compound & space group & case & theory & result \\
\hline
Al$_7$Ta$_4$Sc$_2$ & R$\bar{3}$m & - & r2SCAN meta-GGA & shear modulus of elasticity 97 GPa; Young's modulus E 235 GPa \\
CuAgBaGeS$_4$ & C2 & - & r2SCAN meta-GGA & calculated band gap 1.16 eV \\
Ta$_7$S & P4/nmm & - & r²SCAN+D4 & net magnetization 0.00 μB/atom \\
NbTiN$_2$ (31$\bar{1}$) surface & C2/m & - & r2SCAN meta-GGA & workfunction 2.87 eV \\
α-AlLiO$_2$ & R$\bar{3}$m & - & DD-RSH-CAM & calculated band gap 10.59 eV \\
Fe11Cr(CO3)12 & P-1 & - & r²SCAN+U & net magnetization 0.00 μB/atom \\
RbBa2Ca2H9 & R-3m & (11-23) surface & r²SCAN+rVV10 & surface formation energy 0.47 J m-2 \\
rhombohedral perovskite CuLaO$_3$ & - & - & r2SCAN meta-GGA & highest magnetic moment on any atom 0.71 μ_B; μ$_{0M}$ 0.00 T; energy by which FM order is favored over the best competing order -90 meV per magnetic atom \\
AlBa$_2$B$_4$O$_9$Cl & P4$_2$nm & - & r2SCAN meta-GGA & net magnetization 0.00 μB/atom \\
Zn$_2$Cd$_2$PSe$_2$Br & P222$_1$ & - & r²SCANh & calculated minimum direct energy gap 2.02 eV; mass density 5.01 g cm⁻³; decomposition energy (negative if stable) 31 meV per atom \\
Pt$_2$Ge & I4/mmm & - & r2SCAN meta-GGA & mass density 15.42 g cm⁻³; decomposition energy (negative if stable) -33 meV per atom; cohesion energy 5.51 eV/atom; density of states at the Fermi level 0.25 per eV per atom \\
olivine-type Ca$_2$SiS$_4$ (121) surface & - & - & r2SCAN meta-GGA & surface formation energy 0.58 J m-2 \\
Ti$_5$Cu$_2$O$_{11}$ & P$\bar{1}$ & spin polarization neglected & r²SCAN+U & formation energy -2.77 eV/atom \\
ScMn$_{11}$Ge$_{11}$BO$_{36}$ & P1 & - & HSE06 hybrid DFT & cell volume per atom 11.7 Å³ per atom \\
Ta2ZnN & P-3m1 & - & r2SCAN meta-GGA & bulk elastic modulus 207 GPa \\
Ca4Ga6O12(O2) & Cmc21 & (201) surface & r2SCAN meta-GGA & surface formation energy 1.20 J m-2 \\
Cr$_4$Ni$_3$O$_9$ & C2/c & - & r2SCAN meta-GGA & net magnetization 0.00 μB/atom \\
Pt$_2$Co & P6$_3$mc & - & r2SCAN meta-GGA & shear modulus of elasticity 84 GPa; Young's modulus E 226 GPa \\
ordered In$_{0.5}$Ga$_{1.5}$O$_3$ & P$\bar{1}$ & start: r²SCAN, carriers: electrons & G0W0@r²SCAN, with spin-orbit coupling where it matters, averaged at 300 K, over all directions & mean G₀W₀ electron effective mass 0.26 mₑ \\
CdBiO$_2$Br (101) surface & P4mm & - & r²SCAN+rVV10 & surface formation energy 0.59 J m-2 \\
TaSmO$_4$ & C2/c & - & r2SCAN meta-GGA & ε$_∞$ 4.31; frequency of the lowest-lying optic mode at the zone centre 107 cm⁻¹; top of the phonon spectrum at Γ with the LO–TO correction applied 826 cm⁻¹ \\
garnet-type V$_3$Sc$_2$Na$_3$O$_{12}$ & - & neutral vacant O site & r2SCAN meta-GGA & change in total supercell magnetisation on introducing a vacancy 0.00 μ_B \\
V$_{10}$HfO$_{27}$ & P1 & - & HSE06 hybrid DFT & formation energy -2.44 eV/atom \\
GaY$_2$Si & P2$_1$/m & - & r2SCAN meta-GGA & bulk elastic modulus 82 GPa \\